Calculated properties

[DFT-r2SCAN] amorphous Ga-Zn mixed oxide with a molar Ga-to-Zn ratio of 2:1, O atom (bonded to 3 Ga; 3.53 Å from the defect) at interstitial H (charge +1; as a hydroxyl; nearest metals Zn at 2.3 Å, Ga at 2.4 Å, Ga at 2.9 Å, Zn at 3.0 Å and Ga at 3.1 Å) (remark: such values missed their lab check; a learned potential made the glass; includes a lasting rearrangement of the glass): nuclear quadrupole coupling constant C_Q of ¹⁷O = 6.85 MHz, EFG tensor asymmetry = 0.44
[LAK on r2SCAN geometries] In-Ga-Zn oxide (amorphous, 3:1:2 metal atomic ratio), O atom (bonded to 1 In and 2 Zn; 3.50 Å from the defect) at an O vacancy (charge 0; the missing O was bonded to 3 In and 1 Ga; nearest metals In at 1.9 Å, In at 2.1 Å, In at 2.3 Å, Ga at 2.9 Å and Zn at 3.3 Å) (remark: such values missed their lab check; a learned potential made the glass): nuclear quadrupole coupling constant C_Q of ¹⁷O = 3.96 MHz
[HSE06 on r2SCAN geometries] amorphous In-Ga mixed oxide with a molar In-to-Ga ratio of 2:1, O atom (bonded to 1 In and 2 Ga; 3.13 Å from the defect) at an O vacancy (charge 0; the missing O was bonded to 2 In and 1 Ga; nearest metals In at 1.9 Å, In at 2.1 Å, Ga at 2.2 Å, In at 3.6 Å and In at 3.6 Å) (remark: such values missed their lab check; a learned potential made the glass; it may ionize in a larger cell): nuclear quadrupole coupling constant C_Q of ¹⁷O = 6.34 MHz
[DFT-r2SCAN] In-Ga-Zn oxide (amorphous, 1:4:1 metal atomic ratio), O atom (bonded to 3 Ga; 2.70 Å from the defect) at interstitial H (charge -1; as a hydroxyl; nearest metals Ga at 2.5 Å, Zn at 2.5 Å, Ga at 2.5 Å, Ga at 2.5 Å and Ga at 2.7 Å) (remark: such values missed their lab check; a learned potential made the glass; metals trap two of the electrons, and in HSE06 such forms are almost never as stable as charge +1; includes a lasting rearrangement of the glass): nuclear quadrupole coupling constant C_Q of ¹⁷O = 5.45 MHz, EFG tensor asymmetry = 0.43
[r2SCAN with semicore states] amorphous Ga-Zn oxide (Ga:Zn = 1:1), O atom (bonded to 1 Ga and 3 Zn at 1.82 to 2.13 Å), defect-free, quenched sample 5 (remark: such values missed their lab check; a learned potential made the glass; the sign means little, as η is near 1): nuclear quadrupole coupling constant C_Q of ¹⁷O = 1.06 MHz
[LAK on r2SCAN geometries] amorphous In-Zn mixed oxide with a molar In-to-Zn ratio of 5:1, O atom (bonded to 2 In and 1 Zn at 1.93 to 2.14 Å), defect-free, melt-quenched sample 3 (remark: such values missed their lab check; a learned potential made the glass): nuclear quadrupole coupling constant C_Q of ¹⁷O = 4.26 MHz
[DFT-r2SCAN] amorphous In-Ga mixed oxide with a molar In-to-Ga ratio of 1:2, O atom (bonded to 3 In and 1 Ga; 3.66 Å from the defect) at an O vacancy holding two H (charge 0; as two H on metals; the missing O was bonded to 3 Ga; nearest metals Ga at 1.9 Å, Ga at 2.3 Å, Ga at 2.4 Å, Ga at 2.9 Å and Ga at 3.0 Å) (remark: such values missed their lab check; a learned potential made the glass): nuclear quadrupole coupling constant C_Q of ¹⁷O = 1.65 MHz, EFG tensor asymmetry = 0.79
[DFT-r2SCAN] In-Ga-Zn oxide (amorphous, 10:1:1 metal atomic ratio), O atom (bonded to 4 In; 3.79 Å from the defect) at interstitial H (charge -1; as a hydroxyl; nearest metals Ga at 2.7 Å, Zn at 2.7 Å, In at 2.8 Å, In at 3.0 Å and In at 3.2 Å) (remark: such values missed their lab check; a learned potential made the glass; it may ionize in a larger cell; metals trap two of the electrons, and in HSE06 such forms are almost never as stable as charge +1; includes a lasting rearrangement of the glass): nuclear quadrupole coupling constant C_Q of ¹⁷O = -2.37 MHz, EFG tensor asymmetry = 0.40
[DFT-r2SCAN] In-Ga-Zn oxide (amorphous, 3:2:1 metal atomic ratio), O atom (bonded to 1 Ga and 3 Zn; 2.69 Å from the defect) at an O vacancy (charge 0; the missing O was bonded to 1 In, 1 Ga and 2 Zn; nearest metals In at 1.7 Å, Zn at 1.9 Å, Zn at 2.2 Å, Ga at 2.6 Å and In at 3.6 Å) (remark: such values missed their lab check; a learned potential made the glass; includes a lasting rearrangement of the glass): nuclear quadrupole coupling constant C_Q of ¹⁷O = -2.77 MHz, EFG tensor asymmetry = 0.35
[LAK on r2SCAN geometries] amorphous InGaZnO4, O atom (bonded to 2 Ga and 1 Zn; to 1 In, 2 Ga and 1 Zn without the defect; 2.75 Å from the defect) at an O vacancy holding one H (charge -1; as H on metal; the missing O was bonded to 1 In, 1 Ga and 1 Zn; nearest metals Zn at 1.7 Å, In at 1.9 Å, Ga at 2.3 Å, Ga at 2.6 Å and Ga at 3.1 Å) (remark: such values missed their lab check; a learned potential made the glass; it may ionize in a larger cell; metals trap two of the electrons, and in HSE06 such forms are almost never as stable as charge +1): nuclear quadrupole coupling constant C_Q of ¹⁷O = -3.55 MHz
[DFT-r2SCAN] amorphous Ga-Zn oxide (Ga:Zn = 5:1), O atom (bonded to 2 Ga; 1.71 Å from the defect) at interstitial H (charge +1; as a hydroxyl; nearest metals Ga at 2.3 Å, Ga at 2.3 Å, Ga at 2.5 Å, Ga at 3.3 Å and Ga at 3.3 Å) (remark: such values missed their lab check; a learned potential made the glass): nuclear quadrupole coupling constant C_Q of ¹⁷O = -4.52 MHz, EFG tensor asymmetry = 0.83
[HSE06 on r2SCAN geometries] amorphous In-Zn mixed oxide with a molar In-to-Zn ratio of 1:5, O atom (bonded to 1 In and 3 Zn; 2.90 Å from the defect) at an O vacancy (charge 0; the missing O was bonded to 2 In and 2 Zn; nearest metals In at 1.5 Å, Zn at 2.0 Å, In at 2.5 Å, Zn at 2.5 Å and Zn at 3.3 Å) (remark: such values missed their lab check; a learned potential made the glass; includes a lasting rearrangement of the glass): nuclear quadrupole coupling constant C_Q of ¹⁷O = -3.22 MHz
[LAK on r2SCAN geometries] amorphous Ga-Zn mixed oxide with a molar Ga-to-Zn ratio of 1:5, O atom (bonded to 4 Zn at 1.94 to 1.96 Å), defect-free, melt-quenched sample 6 (remark: such values missed their lab check; a learned potential made the glass): nuclear quadrupole coupling constant C_Q of ¹⁷O = -1.71 MHz
[HSE06 on r2SCAN geometries] In-Ga-Zn oxide (amorphous, 3:1:1 metal atomic ratio), O atom (bonded to 3 In; 3.32 Å from the defect) at an O vacancy (charge +2; the missing O was bonded to 2 In and 1 Ga; nearest metals Ga at 2.1 Å, In at 2.2 Å, In at 2.3 Å, In at 3.2 Å and Zn at 3.3 Å) (remark: such values missed their lab check; a learned potential made the glass; includes a lasting rearrangement of the glass; the sign means little, as η is near 1): nuclear quadrupole coupling constant C_Q of ¹⁷O = 4.17 MHz
[LAK on r2SCAN geometries] amorphous In-Ga-Zn oxide (In:Ga:Zn = 2:1:3), O atom (bonded to 1 In and 3 Zn; 3.81 Å from the defect) at an O vacancy holding one H (charge +1; as H on metal; the missing O was bonded to 2 In and 2 Zn; nearest metals Zn at 1.8 Å, In at 2.0 Å, In at 2.5 Å, Zn at 2.7 Å and In at 3.5 Å) (remark: such values missed their lab check; a learned potential made the glass): nuclear quadrupole coupling constant C_Q of ¹⁷O = 2.77 MHz
[r2SCAN with semicore states] amorphous In-Ga oxide (In:Ga = 1:5), O atom (bonded to 3 Ga at 1.85 to 1.89 Å), defect-free, quenched sample 6 (remark: such values missed their lab check; a learned potential made the glass): nuclear quadrupole coupling constant C_Q of ¹⁷O = 6.62 MHz
[HSE06 on r2SCAN geometries] amorphous In-Ga oxide (In:Ga = 3:1), O atom (bonded to 3 In; 3.24 Å from the defect) at an O vacancy holding one H (charge +1; as H on metal; the missing O was bonded to 3 In and 1 Ga; nearest metals In at 2.1 Å, In at 2.1 Å, Ga at 2.4 Å, In at 2.6 Å and In at 3.6 Å) (remark: such values missed their lab check; a learned potential made the glass): nuclear quadrupole coupling constant C_Q of ¹⁷O = 5.26 MHz
[LAK on r2SCAN geometries] amorphous In-Zn mixed oxide with a molar In-to-Zn ratio of 2:1, O atom (bonded to 2 In and 2 Zn; 3.39 Å from the defect) at interstitial H (charge +1; as a hydroxyl; nearest metals In at 2.6 Å, In at 2.7 Å, In at 3.0 Å, In at 3.1 Å and In at 3.1 Å) (remark: such values missed their lab check; a learned potential made the glass; includes a lasting rearrangement of the glass; the sign means little, as η is near 1): nuclear quadrupole coupling constant C_Q of ¹⁷O = -2.36 MHz
[DFT-r2SCAN] amorphous In-Zn mixed oxide with a molar In-to-Zn ratio of 1:1, O atom (bonded to 3 In and 1 Zn; 2.05 Å from the defect) at interstitial H (charge +1; as a hydroxyl; nearest metals In at 2.6 Å, In at 2.7 Å, In at 2.7 Å, In at 2.8 Å and In at 2.9 Å) (remark: such values missed their lab check; a learned potential made the glass): nuclear quadrupole coupling constant C_Q of ¹⁷O = -2.71 MHz, EFG tensor asymmetry = 0.17
[HSE06 on r2SCAN geometries] In-Ga-Zn oxide (amorphous, 1:3:6 metal atomic ratio), O atom (neighbours Ga at 1.82 Å (which has 4 O), Zn at 1.92 Å (4 O), In at 2.15 Å (5 O); 2.73 Å from the defect) at an O vacancy with one H 2.3 Å away (charge -1; as H on metal; the missing O was bonded to 1 Ga and 3 Zn; the metals nearest to the vacant site are Ga at 1.5 Å, Zn at 1.7 Å, Zn at 1.7 Å, Zn at 2.6 Å and In at 3.4 Å) (remark: such values missed their lab check; a learned potential made the glass; metals trap two of the electrons, and in HSE06 such forms are almost never as stable as charge +1): nuclear quadrupole coupling constant C_Q of ¹⁷O = 4.62 MHz, EFG tensor asymmetry = 0.22
[DFT-r2SCAN] In-Ga-Zn oxide (amorphous, 4:2:3 metal atomic ratio), O atom (bonded to 2 In and 1 Ga; 3.41 Å from the defect) at an O vacancy (charge +2; the missing O was bonded to 2 In, 1 Ga and 1 Zn; nearest metals In at 2.1 Å, Zn at 2.3 Å, Ga at 2.5 Å, In at 2.7 Å and In at 3.4 Å) (remark: such values missed their lab check; a learned potential made the glass): nuclear quadrupole coupling constant C_Q of ¹⁷O = 3.49 MHz, EFG tensor asymmetry = 0.72
[r2SCAN with semicore states] In-Ga-Zn oxide (amorphous, 5:1:3 metal atomic ratio), O atom (bonded to 2 In and 2 Zn at 1.91 to 2.23 Å) (the lower in coupling of 2 such), defect-free, melt-quenched sample 5 (remark: such values missed their lab check; a learned potential made the glass): nuclear quadrupole coupling constant C_Q of ¹⁷O = -1.22 MHz
[LAK on r2SCAN geometries] amorphous In-Ga-Zn oxide (In:Ga:Zn = 1:3:2), O atom (bonded to 2 Ga and 1 Zn; 2.44 Å from the defect) at an O vacancy (charge 0; the missing O was bonded to 3 Ga; nearest metals Ga at 1.6 Å, Ga at 2.5 Å, Zn at 2.6 Å, Ga at 2.6 Å and Ga at 3.3 Å) (remark: such values missed their lab check; a learned potential made the glass): nuclear quadrupole coupling constant C_Q of ¹⁷O = 4.60 MHz
[LAK on r2SCAN geometries] amorphous Ga-Zn mixed oxide with a molar Ga-to-Zn ratio of 1:2, O atom (bonded to 1 Ga and 2 Zn at 1.82 to 1.98 Å), defect-free, melt-quenched sample 6 (remark: such values missed their lab check; a learned potential made the glass; the sign means little, as η is near 1): nuclear quadrupole coupling constant C_Q of ¹⁷O = 4.70 MHz
[DFT-r2SCAN] In-Ga-Zn oxide (amorphous, 2:1:2 metal atomic ratio), O atom (bonded to 1 In, 1 Ga and 1 Zn; 3.43 Å from the defect) at interstitial H (charge -1; as H on metal; nearest metals In at 1.8 Å, In at 2.2 Å, Ga at 2.7 Å, Zn at 2.8 Å and Ga at 2.9 Å) (remark: such values missed their lab check; a learned potential made the glass; usually not the lowest form at this charge): nuclear quadrupole coupling constant C_Q of ¹⁷O = 3.65 MHz, EFG tensor asymmetry = 0.84
[HSE06 on r2SCAN geometries] amorphous In-Zn mixed oxide with a molar In-to-Zn ratio of 1:3, O atom (bonded to 4 Zn; to 3 Zn without the defect; 2.83 Å from the defect) at two interstitial H from a split H2 (charge 0; as one H on metal and a hydroxyl; the metals nearest to either H are Zn at 1.6 Å, Zn at 2.3 Å, Zn at 2.4 Å, Zn at 2.4 Å and Zn at 2.6 Å) (remark: such values missed their lab check; a learned potential made the glass): nuclear quadrupole coupling constant C_Q of ¹⁷O = 3.06 MHz
[r2SCAN with semicore states] In-Ga-Zn oxide (amorphous, 1:1:2 metal atomic ratio), O atom (bonded to 1 Ga and 3 Zn at 1.91 to 2.07 Å), defect-free, melt-quenched sample 8 (remark: such values missed their lab check; a learned potential made the glass; the sign means little, as η is near 1): nuclear quadrupole coupling constant C_Q of ¹⁷O = -3.23 MHz
[HSE06 on r2SCAN geometries] amorphous Ga2O3 (a-Ga2O3), O atom (bonded to 4 Ga; 2.90 Å from the defect) at an O vacancy (charge +2; the missing O was bonded to 3 Ga; nearest metals Ga at 1.6 Å, Ga at 2.1 Å, Ga at 2.2 Å, Ga at 3.1 Å and Ga at 3.3 Å) (remark: such values missed their lab check; a learned potential made the glass; includes a lasting rearrangement of the glass): nuclear quadrupole coupling constant C_Q of ¹⁷O = 1.76 MHz
[DFT-r2SCAN] In-Ga-Zn oxide (amorphous, 5:1:6 metal atomic ratio), O atom (bonded to 1 In and 2 Zn; 3.64 Å from the defect) at interstitial H (charge -1; as a hydroxyl; nearest metals Zn at 2.5 Å, Zn at 2.6 Å, Ga at 2.6 Å, Zn at 2.7 Å and Zn at 3.0 Å) (remark: such values missed their lab check; a learned potential made the glass; it may ionize in a larger cell; metals trap two of the electrons, and in HSE06 such forms are almost never as stable as charge +1; includes a lasting rearrangement of the glass): nuclear quadrupole coupling constant C_Q of ¹⁷O = 3.92 MHz, EFG tensor asymmetry = 0.56
[LAK on r2SCAN geometries] In-Ga-Zn oxide (amorphous, 4:1:1 metal atomic ratio), O atom (bonded to 2 In and 1 Ga; to 3 In and 1 Ga without the defect; 3.41 Å from the defect) at an O vacancy (charge +2; the missing O was bonded to 3 In and 2 Zn; nearest metals In at 2.3 Å, Zn at 2.5 Å, In at 2.5 Å, Zn at 2.5 Å and In at 2.6 Å) (remark: such values missed their lab check; a learned potential made the glass; includes a lasting rearrangement of the glass): nuclear quadrupole coupling constant C_Q of ¹⁷O = -3.07 MHz
[DFT-r2SCAN] amorphous In-Ga-Zn oxide (In:Ga:Zn = 2:3:1), O atom (bonded to 2 In and 1 Ga; 2.70 Å from the defect) at an O vacancy with one H 5.5 Å away (charge +1; as H on metal; the missing O was bonded to 1 In and 2 Ga; the metals nearest to the vacant site are Ga at 1.8 Å, Ga at 2.1 Å, In at 2.3 Å, Ga at 2.8 Å and Ga at 3.3 Å) (remark: such values missed their lab check; a learned potential made the glass): nuclear quadrupole coupling constant C_Q of ¹⁷O = 4.23 MHz, EFG tensor asymmetry = 0.78
[HSE06 on r2SCAN geometries] amorphous In-Ga mixed oxide with a molar In-to-Ga ratio of 1:1, O atom (bonded to 2 In and 1 Ga; 2.78 Å from the defect) at an O vacancy (charge 0; the missing O was bonded to 3 In and 1 Ga; nearest metals Ga at 1.6 Å, In at 2.1 Å, In at 2.3 Å, In at 2.6 Å and In at 3.2 Å) (remark: such values missed their lab check; a learned potential made the glass): nuclear quadrupole coupling constant C_Q of ¹⁷O = 5.72 MHz